Compound, Space group, System, Functional, Remark, Result
gold(I) bromide, -, "point defect I(Br) in a sheet, 1 in 18", DFT (PBEsol), -, cell parameter a 5.759 Å; unit-cell parameter b 5.903 Å; vertical height h between the lowest and highest atoms 4.233 Å; average distance from the dopant site to its 2 nearest neighbors 2.603 Å; per-atom area change ΔA/A0 0.650 %
indium(I) iodide, Cmcm, -, SCAN, -, calculated minimum direct band gap 1.363 eV
AsGa2N, P-4m2, -, PET-OMAD-S (machine-learned potential), -, bulk modulus 104 GPa
CdMgS5Zn3, R3m, "(11-20) face, 7.8 Å film", DFT (PBEsol), -, surface energy γ 0.5 J m⁻²
β-germanium nitride, P63/m, "point defect S(N) (site 1 of 2), 1 in 16", DFT (LDA), doubtful: it includes the strain energy of another functional's geometry, substitution energy 3.5 eV
B2MgO6Ti, R-3, "point defect Vac(B)^0, 40-atom cell, from the pure elements", PET-OMat-S (machine-learned potential), -, ΔEf 9.9 eV
NbWAl6, Cmmm, "neutral Al vacancy (site 3 of 3), 32-atom cell, from the pure elements", PET-OMat-S (machine-learned potential), -, ΔEf 1.2 eV
copper, -, "(110) surface slab, about 10 Å thick, with Ni for the outermost Cu", DFT (PBEsol), -, mean nearest-neighbour (NN) spacing 2.427 Å; vertical height h between the lowest and highest atoms 8.539 Å; separation between a replacement atom and the closest atom in the rest of the thin film 2.385 Å